CuPt2O6 (Pnnm)
functional: r²SCAN
bulk modulus: 206 GPa

Nb₅S₈ (C2/m, monoclinic)
functional: r2SCAN+rVV10
bulk modulus: 62 GPa